Computed values

At the r²SCAN+rVV10 level, TlTiSe2 (R3m) shows a D$_{calc}$ of 7.28 g cm⁻³, a cohesive energy of the solid of 4.20 eV per atom and a density of states at the Fermi level of 0.731 per eV per atom.
At the PET-OMAD, anharmonic (SCPH), static frequency at 300 K (on a structure that the potential relaxed and DFT didn't) level, tetragonal SrCa$_2$Tl (No. 82) (temperature: 300) shows a static SCPH frequency of the lowest zone-center optical mode at 300 K using an MLIP of 25 cm^-1.
At the DFT (PBE) level, trigonal FeRu$_3$Sn$_2$ (No. 164) shows a V/N of 16 Å³ per atom.
At the r²SCAN+U level, rhombohedral NiMnRh$_2$O$_6$ (No. 146) shows a shear modulus μ of 101 GPa and a Young's modulus of elasticity of 263 GPa.
According to r²SCAN+rVV10, monoclinic FeRe$_2$O$_8$ (No. 12) has a net magnetic moment μ of 0.4 μB/atom.
According to r²SCAN+rVV10, NaBiSe2 (R-3m) has a D$_{calc}$ of 6.14 g cm⁻³, an energy above the convex hull of competing phases of -77 meV/atom and a cohesive energy of the solid of 3.13 eV per atom. In experiments on NaBiSe2 (NaCl type, disordered cations, Fm-3m), the density is 6.4 g/cm³ (powder, pycnometer).
According to DFT (PBE), cubic Rb$_4$Te (No. 221) has a net magnetic moment μ of 0.0 μB/atom.
According to r²SCAN+U, monoclinic K$_3$Ni$_3$MnO$_8$ (No. 12) has a formation enthalpy of -1.4 eV per atom.
According to DFT (r2SCAN), monoclinic NaSr$_2$OsTc$_2$O$_9$ (No. 12) has a D$_{calc}$ of 6.71 g cm⁻³ and a cohesive energy of the solid of 5.48 eV per atom.
At the hybrid DFT (HSE06) level, orthorhombic AgMgScF$_6$ (No. 74) shows a computed band gap E$_g$ of 5.1 eV.
According to r²SCAN+U, Mn2FeCl6 (P-31m) has a D$_{calc}$ of 2.93 g cm⁻³ and an energy above the convex hull of competing phases of 2 meV/atom.
At the r²SCAN+rVV10 level, orthorhombic Cs$_5$Nb$_2$S$_4$Cl$_9$ (No. 71) shows a V/N of 30 Å³ per atom.